Simulation summary

Task: estimate the DD-PBE0 on HSE06 geometries result for the Si(Al)-B(Al) complex in aluminium nitride (charge 0, spin 1/2, about C1 symmetry, nucleus: Al with 4 N at 1.89 to 1.92 Å, 3.11 Å from the atom with the most spin).
Answer: aluminum-27 nuclear quadrupole coupling eQV_zz/h 2.06 MHz and spin density integrated over the atom's Voronoi cell 0.014 electrons

Q: What does HSE give for the Si(Al)-N(O) complex in theta-aluminium oxide (charge +1, spin 1/2, on the Al site with 4 O at a mean 1.77 Å and the O site with 3 Al at a mean 1.79 Å, about C1 symmetry, nucleus: Al with 3 O at 1.74 to 1.78 Å and 1 N at 1.86 Å, 1.86 Å from the atom with the most spin)?
A: The aluminum-27 nuclear quadrupole coupling eQV_zz/h is 6.97 MHz, the EFG asymmetry parameter η is 0.56, the spin density integrated over the atom's Voronoi cell is 0.001 electrons, the spin-up minus spin-down s occupation in the atom's PAW sphere is -0.003 electrons, the p contribution to the site's PAW-sphere spin magnetisation is -0.005 electrons and the d-projected spin magnetization within the atom's PAW sphere is 0.003 electrons.